Compound; Symmetry; System; Functional; Remark; Result
an isolated pair of neutral Ti and Rb atoms; -; lowest electronic state found, head-on collision, by centre-of-mass energy; scalar-relativistic LDA; not checked against measurements; "closest-approach distance at 1000 eV 0.559 Å; closest-approach distance at 3000 eV 0.3861 Å"
rhombohedral aluminum fluoride; -; H substitutional on F (H_{F}); r2SCAN with HSE06 band edges; -; "highest thermodynamically stable charge state 2 e; minimum stable charge state 0.00 e"
gas-phase ion-pair formation e⁻ + HfH(NMe2) → Hf(NMe2)⁺ + H⁻ + e⁻; -; -; r2SCAN-D4//ωB97X-D3(BJ); "not checked against measurements; the spin-orbit correction may lower a closed shell slightly too much"; thermochemical threshold E_th(0 K) 8.17 eV
amorphous 3:1:2 indium-gallium-zinc oxide; -; "O atom (bonded to 3 Ga; 3.04 Å from the defect) at an O vacancy (charge +2; the missing O was bonded to 2 In and 1 Ga; nearest metals In at 2.3 Å, In at 2.4 Å, Ga at 2.6 Å, Zn at 3.4 Å and Ga at 3.5 Å)"; r2SCAN; "not checked against measurements; a learned potential made the glass; without the cell's charged background, about 0.2 eV higher per unit of positive charge; with the core hole its sign may differ"; "initial-state O 1s binding energy relative to the average for oxygen in the defect-free film 0.79 eV; initial-state contribution to the O 1s binding energy shift, referenced to the same atom with no defect present -0.02 eV"
ZrO2; Pca21; Ir on Zr's site; HSE06; "spin-orbit coupling matters here, and is left out; less sure for a partly filled d or f shell; the host's gap may be too narrow"; "(-/3-) CTL above the VBM 3.92 eV; (-/3-) CTL below the CBM 1.61 eV"
gaseous SiClBr⁻; -; doublet, anion of: bromochlorosilylene; ωB97X-D3(BJ); -; ZPE 0.053 eV
hafnium silicate; I4_1/amd; pair made of a vacant O site and a vacant O site (Va_{O}–Va_{O}), charge -1, spin 1/2, about C1 symmetry, nucleus: Hf with 7 O at 2.11 to 2.28 Å, 3.49 Å from the atom with the most spin; HSE06; "hardly checked against measurements for such a metal; this charge is never the stable one; the orbital term is left out, and may be large; the isotropic part lacks core polarization"; "¹⁷⁷Hf A-tensor eigenvalue of smallest magnitude 36.6 MHz; ¹⁷⁷Hf principal hyperfine coupling constant (middle by magnitude) 41.3 MHz; principal component of A(¹⁷⁷Hf) with the largest absolute value 53.8 MHz"
adsorbed NH layer on Sc/Si-terminated ScSi(010) (lattice constants c < a < b); -; periodic surface cell of 1.16 square nanometres; optB88-vdW//rev-vdW-DF2; not checked against measurements; "mean energy of formation per adsorbate from NH3(g) and H2(g) at 0.9 per nm² -0.54 eV; mean energy of formation per adsorbate from NH3(g) and H2(g) at 3.4 per nm² -0.75 eV; mean energy of formation per adsorbate from NH3(g) and H2(g) at 11.2 per nm² -0.70 eV"
free pair of neutral beryllium and krypton atoms; -; lowest potential curve found, separated-atom asymptote set to zero; scalar-relativistic r2SCAN; not checked against measurements; "interaction potential at an internuclear distance of 2.4 Å 0.675 eV; interaction potential at an internuclear distance of 2.6 Å 0.428 eV; interaction potential at an internuclear distance of 2.8 Å 0.265 eV; interaction potential at an internuclear distance of 3 Å 0.157 eV; interaction potential at an internuclear distance of 3.25 Å 0.076 eV; interaction potential at an internuclear distance of 3.5 Å 0.033 eV"
a shorted capacitor of tetragonal (P4mm) BaTiO3 (001) between V(001) electrodes; -; 17 cation planes thick, ending in TiO2, bcc V strained to fit the film, abrupt single-domain model; r2SCAN+rVV10; "the same calculation in HSE06 missed its lab check; the electrode is strained by up to 5.9%; carriers spilled into the film in r2SCAN+rVV10, so barriers and fields reflect a pinned band edge, not the interface"; "electron SBH at the interface on the tail side of the polarization vector 0.02 eV; n-type SBH (polarization into the interface) -0.20 eV; p-type Schottky barrier with polarisation pointing away from the interface 2.19 eV; Φ_p (P pointing toward the interface) 2.41 eV"
free pair of neutral tellurium and thallium atoms; -; lowest-energy state found, ratio of the interatomic potential to the unscreened nuclear repulsion; scalar-relativistic r2SCAN; "not checked against measurements; lacks spin-orbit coupling, which matters here"; "screening function φ(1.2 Å) 0.00296; screening function φ(1.3 Å) 0.00208; screening function φ(1.4 Å) 0.00146; screening function φ(1.5 Å) 0.00102; screening function φ(1.6 Å) 0.000701; screening function φ(1.8 Å) 0.000302"
gas-phase insertion pathway from ZrF4 + SiH2 to Zr(SiH2F)F3; -; -; PBE0-D3(BJ)//ωB97X-D3(BJ); the same calculation in ωB97M-V missed its lab check on activation energies; TS enthalpy at 298 K relative to separated reactants (singlet pathway, step 2 of 2) -118.4 kJ/mol
unimolecular decomposition Ta(CF3)F4⁻ → F⁻ + Ta(CF3)F3 in vacuum; -; -; ωB97M-V//ωB97X-D3(BJ); not checked against measurements; energy of dissociation at 0 K 4.46 eV
aqueous oxidation of the Ge-H bond of GeH(GeH3)2-H (a cluster model of germanium) by H2O2 with HF; -; one-step oxidation mechanism, with 3 additional explicit waters, etchant as a preformed complex at 1 M; ωB97M-V/SMD//B3LYP-D4; "this method missed its lab check; probably too high, as this functional overestimates saddles with a long O-O bond"; electronic energy of the transition state relative to the separated reactants (Ge-O forms, H-O forms, Ge-H breaks, O-O breaks and H transfer) 102.9 kJ/mol
gas-phase negative ion formation via e⁻ + AlH(OH)2 → Al(OH)2 + H⁻; -; -; ωB97M-V//ωB97X-D3(BJ); not checked against measurements; thermochemical threshold E_th(0 K) 2.96 eV
amorphous SiO2 with 4.1 Si-CH3 per nm²; -; "surface Si atom (bonded to 3 O, and to O of the adsorbate; 1.5 Å below the adsorbate-free surface's top heavy atom) beside reacted EtCOOH (turned into C4H9O2 (with CH3 from the slab, on Si)), coverage 0.69 per nm²"; HSE06 ΔSCF on r2SCAN+rVV10 geometries; "its lab check passed, but had no case like this; one small patch, and a learned potential made the glass; other products may be lower"; "Si 2p3/2 BE (vs. E_vac of the adsorbate-free surface, one-point calibration to experiment) 107.91 eV; silicon 2p3/2 core-electron binding energy shift (ΔCEBE) from the same level in the substrate -0.19 eV"
c-silicon; -; interstitial Sc atom (Sc_{i}), charge +1, spin 1, about C3v symmetry, nucleus: Si with 4 Si at 2.31 to 2.44 Å and 1 Sc at 2.55 Å, 2.55 Å from the atom with the most spin; r2SCAN on HSE06 geometries; "the ground state is unsure; the isotropic part lacks core polarization"; "²⁹Si Fermi contact term 9.16 MHz; ²⁹Si anisotropic hyperfine parameter b (with A∥ = a + 2b) 0.14 MHz"
the aqueous equilibrium [Pt(OH)3(H2O)]⁻ ⇌ [Pt(OH)4]²⁻ + H⁺; -; -; r2SCAN-D4/SMD//B3LYP-D4 with 12 explicit outer waters; "the same calculation in ωB97M-V/SMD missed its lab check; the method's mean absolute error on like measurements is 2.6 log units"; acidity constant pK_a at 25 °C 8.3
reaction RuCl4* + Si* → RuCl3* + SiCl* on Ru/Si-terminated CsCl-type RuSi(110); -; -; r2SCAN+rVV10//rev-vdW-DF2; this method puts whole depositions too far uphill; Δ_rE for separately adsorbed species -0.79 eV
reaction CH3NCH2* → CH3NCH* + H* on Si-terminated ZrSi2(021) (axes c < a < b); -; -; harmonic transition-state theory on r2SCAN+rVV10//rev-vdW-DF2; the same calculation in rev-vdW-DF2 missed its lab check on barriers; "log10 k_fwd (s⁻¹) at 200 °C 5.6; log10 k_fwd (s⁻¹) at 300 °C 7.0; log10 k_fwd (s⁻¹) at 400 °C 8.0; log10 of the reverse reaction rate per site in s⁻¹ at unit coverages and 300 °C 2.5; log10 of the probability of reaction per surface impingement from the gas at 300 °C 0.0"
Sc substituting for Al at the Σ5 (210)[001] symmetric tilt grain boundary in L12 Al3Sc; -; substituting on the most compressed Al site, one antisite atom per 1.12 nm²; r2SCAN; not checked against measurements; E_seg relative to a substitutional site in bulk Al3Sc (negative if bound) -0.26 eV
amorphous Si2N2O (1.7 NH2/nm², 3.4 OH/nm², 3.4 NH/nm²); -; butanethiol adsorbed, 1.18 nm² periodic slab model; r2SCAN+rVV10; "not checked against measurements; one patch of a glass that a learned potential made; the slab has a lower form"; molecular adsorption energy (negative if bound) -0.73 eV
ScCl3 + SiH(CH3)3 → ScHCl2 + SiCl(CH3)3 (gas-phase ligand exchange); -; -; PW6B95-D3(BJ)//ωB97X-D3(BJ); not checked against measurements; Δ_rH(298 K) 108.5 kJ/mol
o-hafnium oxide; Pca2_1; pair made of a Mg substitutional on Hf and an interstitial H atom (Mg_{Hf}–H_{i}), most stable geometry for each charge state; DD-r2SCAN; not checked against measurements; "lowest principal elastic dipole moment at charge -1 and E_F = E_v (positive sign: defect expands the lattice) 0.3 eV; intermediate principal component of the defect elastic dipole in charge state -1, Fermi energy at the valence-band maximum, positive for a defect that expands the host 2.9 eV; largest principal elastic dipole component, q = -1, Fermi level referenced to and set at the VBM (positive sign for lattice dilation) 5.4 eV"
pristine C54-TiSi2(001); -; "reaction [C4H9O3P]* + Ru(tmm)(CO)3 → [C4H9O3P]Ru(tmm)(CO)2* + CO (Ru(tmm)(CO)3 = tricarbonyl(trimethylenemethane)ruthenium) at a full inhibitor layer of butylphosphonic acid (bound by BuPO3H2 → PC4H10O3* + H*; 3.8 per nm²), at a gas pressure of 10 Pa, in a 1.57 nm² simulation cell"; transition-state theory on rev-vdW-DF2//r2SCAN+rVV10; "not checked against measurements; the slab has a lower form; with estimated vibrations"; "log10 of the site-normalised net rate (s⁻¹) at 150 °C, parallel reactions not considered -21.8; log10 of the site-normalised net rate (s⁻¹) at 250 °C, parallel reactions not considered -18.1; log10 of the site-normalised net rate (s⁻¹) at 350 °C, parallel reactions not considered -15.5"
the gas-phase dissociation Mo(CO)5(PH3) → Mo(CO)5 + PH3; -; -; B2GP-PLYP-D3(BJ)//ωB97X-D3(BJ); not checked against measurements; 0 K bond dissociation energy 1.63 eV
Al7BN8; Cm; vanadium substitutional on Al, chemically ordered alloy, 4b position with a first shell of 4 N at a mean radius of 1.90 Å, each μ fixed at its elemental-phase value; HSE06; "a hybrid suits this metal reservoir poorly; not checked against measurements"; formation energy E_f of the defect with charge -2 for a Fermi level at the top of the valence band 10.03 eV
alpha-GeSe; Pnma; interstitial Zn, in the growth that favours it most, with chemical potentials relative to the elements of -1.21 eV for Zn; r2SCAN+rVV10 with HSE06 band edges; "a lower state may be missing; not checked against measurements"; "formation energy E_f of the defect with charge +2 for a Fermi level at the top of the valence band 0.86 eV; formation energy E_f of the defect with charge +1 for a Fermi level at the top of the valence band 1.67 eV; formation energy E_f of the defect with charge 0 for a Fermi level at the top of the valence band 2.19 eV; formation energy with the Fermi level at midgap 2.19 eV"
atomic O adlayer on Al-terminated Al3Ta(110); -; periodic surface cell of 1.4 square nanometres; rev-vdW-DF2; "not checked against measurements; the surface itself rearranges; at best metastable in rev-vdW-DF2; lies above a mixture of thinner and denser layers in rev-vdW-DF2; may be far too high, as forms that rebuild the surface were set aside"; "mean formation energy per adsorbate at 18.6 per nm², against O2(g) -4.18 eV; mean formation energy per adsorbate at 19.4 per nm², against O2(g) -4.18 eV"
diamond-cubic Ge; Fd-3m; Co on Ge's site, in the growth that favours it most, with chemical potentials relative to the elements of -0.25 eV for Co and 0 eV for Ge; r2SCAN with HSE06 band edges; "an unsure finite-size correction; not checked against measurements"; "formation energy E_f of the defect with charge +1 for a Fermi level at the top of the valence band 2.22 eV; formation energy E_f of the defect with charge 0 for a Fermi level at the top of the valence band 1.79 eV; formation energy E_f of the defect with charge -1 for a Fermi level at the top of the valence band 2.00 eV; formation energy E_f of the defect with charge -2 for a Fermi level at the top of the valence band 2.83 eV; formation energy with the Fermi level at midgap 1.63 eV"
gaseous BHBr; -; name: bromohydridoboron; ωB97M-V//ωB97X-D3(BJ); not checked against measurements; "IP_vert 8.47 eV; vertical electron affinity (VEA) 0.36 eV; adiabatic electron affinity (AEA) 0.95 eV; VDE of the anion 1.65 eV"
amorphous 2:2:1 indium-gallium-zinc oxide; -; hydroxyl's O at interstitial H (charge +1); r2SCAN ΔSCF; "a learned potential made the glass; without the cell's charged background, about 0.2 eV higher per unit of positive charge; some sites include a lasting rearrangement of the glass"; "O 1s core-level binding energy shift relative to the O average in the defect-free film, averaged over the 4 sites bonded to 2 In and 1 Zn 1.11 eV; mean O 1s core-level binding-energy shift over the 3 sites bonded to 3 In (relative to the O mean in the defect-free film) 1.32 eV; O 1s core-level binding energy shift relative to the O average in the defect-free film, averaged over the 5 sites bonded to 1 In and 1 Ga 1.18 eV; mean O 1s binding energy of the 4 sites bound to 1 In, 1 Ga and 1 Zn minus that of all O atoms in the defect-free film 1.85 eV; O 1s core-level binding energy shift relative to the O average in the defect-free film, averaged over the 3 sites bonded to 1 In and 1 Zn 1.09 eV"